tetragonal HfCd [P4/mmm] by r²SCAN -> formation energy per atom -0.1 eV/atom
(101̄4)-oriented rhombohedral Nb₃WOs surface [R3̄m] by r²SCAN -> specific surface energy 3.1 J/m²
RuZn3 [P63/mmc], (0001) surface by RPBE (remark: on (0001), nearest to Ru) -> DFT-RPBE H₂ dissociation barrier starting from the gas-phase molecule 0.10 eV, RPBE transition-state energy for H₂ dissociation 0.10 eV, RPBE dissociative adsorption energy of H₂ (adjacent fragments) -0.63 eV
(110)-oriented orthorhombic Mg₂PI surface [Pna2₁] by r²SCAN (remark: perhaps lowered by a distortion) -> specific surface energy 0.4 J/m²
rhombohedral Y₃NiPd [R3̄] by r²SCAN -> modulus of rigidity (G) 9 GPa, modulus of elasticity 27 GPa
(001)-oriented monoclinic ordered Cs₀.₅K₀.₅SrMg₄Al₃SiN₈ surface [P2/m] by r²SCAN (remark: may be polar) -> specific surface energy 1.4 J/m²
orthorhombic BaZnO₂ [Cmcm] by HSE -> formation energy per atom -2.1 eV/atom
Na10TaGaP6 [P21] by r²SCAN -> bulk elastic modulus 33 GPa
(016)-oriented monoclinic Cd₆ZnSb₂Te₄ surface [P2₁/c] by the study of adsorption in HSE06+D4 (starting from r²SCAN+rVV10's structures) -> oxygen adsorption energy E_ads at the HSE06-D4 level 1.28 eV, sulfur adsorption energy E_ads at the HSE06-D4 level -0.38 eV, ΔE_O* − ΔE_S* at the HSE06-D4 level 1.66 eV
(0001)-oriented rhombohedral Rb₂BaAu₄ surface [R3̄m] by r²SCAN -> specific surface energy 0.1 J/m²
rhombohedral PbSnP₄N₈ [R3m] by r²SCAN+rVV10 -> magnetic moment per atom 0.0 Bohr magnetons per atom
PbAl2O4 [Cm] by r²SCAN -> modulus of rigidity (G) 40 GPa, modulus of elasticity 105 GPa